Calculated properties

WC predicts that tetragonal LuFe<sub>4</sub>Ge<sub>2</sub>(100) (P4<sub>2</sub>/mnm) (10.5 Å thick film) has a work function of 4.39 eV.

PBEsol predicts that a neutral tin vacancy defect in anatase-type tin dioxide (I4<sub>1</sub>/amd) (30-atom supercell, Sn-rich conditions) has a defect formation enthalpy ΔH<sub>f</sub> of 12.29 eV.

r2SCAN+D4 gives monoclinic CuCdGaS<sub>3</sub> (Cm) an E<sub>form</sub> of -0.76 eV atom⁻¹.

rMS-RPBEl predicts that I substituting for Se in BaAg2SnS2Se2 (C2) (1 in 8) (remark: doubtful: it includes the strain energy of another functional's geometry) has a ΔE<sub>sub</sub> of 1.10 eV.

PBEsol gives a neutral manganese vacancy defect in tetragonal Ti<sub>2</sub>MnFeRh<sub>2</sub>Al<sub>2</sub> (P-4m2) (32 atoms per supercell) an average nearest-neighbor outward relaxation at the defect site of -0.038 Å and a maximum displacement of a host atom from its unrelaxed position of 0.053 Å.

PBEsol predicts that a neutral Co-on-Nb antisite in Nb2Cr3Co (R-3m) (24-atom cell) has an average nearest-neighbor outward relaxation at the defect site of -0.043 Å and a maximum displacement of a host atom from its unrelaxed position of 0.111 Å.

OFR2 gives Cr substituting for Ni in Ni (Fm-3m) (1 in 27) an average DOS within approximately ±0.4 eV of the Fermi level of 1.403 states/eV per atom, a spin polarization near E<sub>F</sub> of -49.87 % and a largest atomic spin magnetic moment of 2.036 μ_B.

LAK gives germanium replacing tungsten in scheelite-type barium tungstate (I4<sub>1</sub>/a) (dopant: Ge, 25%) a total spin magnetic moment of the cell of 2 μ_B and a largest atomic spin magnetic moment of 0.570 μ_B.

GW (G₀W₀@r2SCAN) predicts that the (001) surface of BaTiO3 (P21/m) (6.3 Å film) (remark: doubtful) has a calculated band gap of 6.29 eV. Measurements on bulk BaTiO3 (tetragonal perovskite) find a band gap of 3.2 eV (approximate value).

HSE06 predicts that the (311) surface of cubic Ca2Sn (Fm-3m) (11.3 Å film) has a calculated band gap of 0.00 eV. In experiments on bulk Ca2Sn (PbCl2 type, Pnma), the band gap is 0.9 eV.

HISS predicts that the (10-10) face of trigonal In<sub>3</sub>SbTe<sub>2</sub> (IST) (P-3m1) (7.5 Å thick film) has a calculated band gap of 0.72 eV.

PBEsol gives Sc4SnSbTe2 (P2/m) a bulk modulus K of 68 GPa.

SevenNet-0 (machine-learned potential) gives Bi substituting for Te (site 1 of 2) in Ge6S3SeTe2 (P1) (1 in 4) a ΔE<sub>sub</sub> of 0.69 eV.

HISS gives the (110) face of tetragonal AgAlO<sub>2</sub> (silver aluminate) (I-42d) (7.0 Å thick film) a calculated band gap of 3.55 eV. Experimentally, bulk AgAlO2 (β, cristobalite type) has a band gap of 2.83 eV.

OFR2 gives tetragonal Sc<sub>4</sub>WRu<sub>5</sub> (P4/mmm) (remark: doubtful: it includes the strain energy of another functional's geometry) an E<sub>form</sub> of -0.43 eV atom⁻¹.

MS0 gives monoclinic Ag<sub>8</sub>In<sub>2</sub>Ga (C2/m) a calculated band gap of 0.00 eV.

HSE06 predicts that tetragonal Zr<sub>5</sub>Mo(101) (P4/mmm) (9.5 Å thick film) has a calculated band gap of 0.00 eV.

rev-vdW-DF2 gives a two-dimensional crystal of orthorhombic ordered GeSe<sub>0.5</sub>Te<sub>0.5</sub> (Pmc2<sub>1</sub>) (2L) (remark: doubtful) an IP of 4.42 eV.

r2SCAN predicts that Ni substituting for Cu in NbCo2Cu (Fm-3m) (1 in 8) has an average DOS within approximately ±0.4 eV of the Fermi level of 0.615 states/eV per atom.

PBEsol gives tetragonal Ti<sub>5</sub>Pt<sub>3</sub> (P-4m2) an average DOS within approximately ±0.4 eV of the Fermi level of 0.884 states/eV per atom.

r2SCAN predicts that a neutral vanadium-on-Nb antisite in tetragonal VNbGe2Sb2 (P4mm, tetragonal) (24 atoms per supercell, pure elements as reference) has a defect formation enthalpy ΔH<sub>f</sub> of 0.72 eV.

r2SCAN gives germanium replacing indium (site 1 of 2) in rhombohedral ZnIn<sub>2</sub>MnO<sub>6</sub> (R3) (site fraction 1/8) an a-axis lattice constant of 5.246 Å, a lattice parameter c of 13.81 Å, a doped-site bond distance d<sub>avg</sub>, averaged over the 6 nearest neighbours of 1.955 Å and a volume change per atom of -0.947 %.

r2SCAN predicts that orthorhombic NbMoCo<sub>6</sub> (Pmm2) has an a-axis lattice constant of 4.191 Å, a unit-cell edge length b of 4.994 Å and a lattice parameter c of 4.540 Å.

PBEsol predicts that tetragonal PdPtGe(100) (I-4m2) (9.9 Å thick film) has an average DOS within approximately ±0.2 eV of the Fermi level of 0.448 states/eV per atom.